DFT (PBE) gives MnFe3Co2Ni2 (Fmmm, No. 69) an E_f of 0.0 eV atom⁻¹.

DFT-LDA gives Hf2Zr2SnS10 (P-3m1, No. 164) (remark: doubtful: it includes the strain energy of another functional's geometry) an E_f of -1.5 eV atom⁻¹.

MACE-MPA-0 (machine-learned potential) predicts that LaLuSc2O6 (R3, No. 146) has an E_f of -3.6 eV atom⁻¹.

DFT (PBEsol) predicts that In2GaSb3 (Imm2, No. 44) has an E_f of -0.1 eV atom⁻¹.

MACE-MPA-0 (machine-learned potential) predicts that Ti2W2IrCu3 (I4mm, No. 107) has an E_f of -0.1 eV atom⁻¹.

DFT (PBEsol) gives B2 PtMn (Pm-3m, No. 221) (remark: not the ground state) an E_f of -0.2 eV atom⁻¹.

MS2 predicts that IrOS (Cmmm, No. 65) (remark: doubtful: it includes the strain energy of another functional's geometry) has an E_f of -0.4 eV atom⁻¹.

r2SCAN meta-GGA predicts that Nb3AsP2 (C2, No. 5) has an E_f of -1.0 eV atom⁻¹.

PET-MAD-S 1.6 (machine-learned potential) predicts that Li2PbGeSe4 (I-4) has an E_f of -0.8 eV atom⁻¹.

MACE-MPA-0 (machine-learned potential) gives SnSrTi2O6 (Fm-3m, No. 225) an E_f of -2.8 eV atom⁻¹.

MACE-MPA-0 (machine-learned potential) gives K2HgSnCl6 (P4/mmm, No. 123) an E_f of -1.4 eV atom⁻¹.

DFT-LDA predicts that GaB2N2P (Cm, No. 8) (remark: doubtful: it includes the strain energy of another functional's geometry) has an E_f of -0.4 eV atom⁻¹.

DFT (PBE) gives Dy2Mn3Ni (Cmcm, No. 63) an E_f of -0.1 eV atom⁻¹.

AM05 predicts that CuFeCl4 (Cmmm, No. 65) (remark: doubtful: it relaxed to a cell whose proportions differ from the given one's by over 8%) has an E_f of -0.6 eV atom⁻¹.

r²SCAN+rVV10 gives ScSbSe2Te (R3m) (remark: doubtful: it includes the strain energy of another functional's geometry) an E_f of -1.0 eV atom⁻¹.

r²SCAN+rVV10 predicts that Bi3SbTe6 (R3m, No. 160) (remark: doubtful: it includes the strain energy of another functional's geometry) has an E_f of -0.2 eV atom⁻¹.